Calculations on a pair made of a vacancy on the O sublattice and a vacancy on the O sublattice (VO–VO) in hexagonal lanthanum oxide (charge +1, spin 1/2, on the O site with 6 La at a mean 2.73 Å and the O site with 4 La at a mean 2.39 Å, about Cs symmetry, nucleus: La with 6 O at 2.32 to 2.76 Å, 6.82 Å from the atom with the most spin, mean of 2 alike) with HSE06 (remark: hardly checked against measurements for such a metal; the orbital term is left out, and may be large; the isotropic part lacks core polarization) yield a smallest-magnitude principal value of the ¹³⁹La hyperfine tensor of 94.1 MHz, an intermediate-magnitude principal value of the ¹³⁹La hyperfine tensor of 95.1 MHz and a principal ¹³⁹La hyperfine coupling of largest magnitude of 142 MHz.